DFT results

SevenNet-l3i5 (machine-learned potential) run on YSc2In2N5 (space group Imm2), +1% uniaxial strain along [100] finished: energy difference ΔE with respect to the unstrained lattice = 1.017 meV per atom, uniaxial tensile stress (negative in compression) = 2.523 GPa
SevenNet-l3i5 (machine-learned potential) run on MnCoPd3Ni3 (space group P-4m2), -2% uniaxial strain along [001] finished: energy difference ΔE with respect to the unstrained lattice = 1.788 meV per atom, uniaxial tensile stress (negative in compression) = -2.126 GPa